Calculated properties

PBEsol ΔSCF on r²SCAN geometries predicts that a Ta atom (bonded to 1 O at 2.02 Å and 5 N at 2.14 to 2.34 Å; bonded to the added O; 4.3 Å into the electrode from the electrode's outer plane) at interstitial O (3.3 Å into the electrode from the electrode's outer plane) in a stack of TaN(001)/a-Al2O3/TaN(001) stack with 4.8 extra O atoms per nm² (remark: atoms' shifts narrowly missed their lab check; one small model of the interface; the stack has a lower, rebuilt form; includes a wider rearrangement of the stack) has a Ta 4f BE shift vs. TaF5(g) (solid from EF, gas from E_vac) of -11.35 eV, a shift in the tantalum 4f binding energy from its average in the interior of the electrode in the structure without the defect of -0.07 eV, a Ta 4f initial-state shift with respect to the average binding energy in the electrode interior of the defect-free stack of -0.10 eV and a core-hole relaxation part of the Ta 4f chemical shift with respect to the average line inside the electrode in the pristine structure of 0.03 eV. r²SCAN ΔSCF predicts that a Ta atom (bonded to 5 N at 2.17 to 2.50 Å and 1 O at 2.27 Å; in the electrode's outer plane) in a stack of m-HfO2(001) between two TaN(001) contacts (remark: atoms' shifts narrowly missed their lab check; one small model of the interface; the stack has a lower, rebuilt form) has a Ta 4f BE shift vs. TaF5(g) (solid from EF, gas from E_vac) of -11.84 eV and a Ta 4f core-level shift (CLS) with respect to the mean line inside the electrode of 0.11 eV.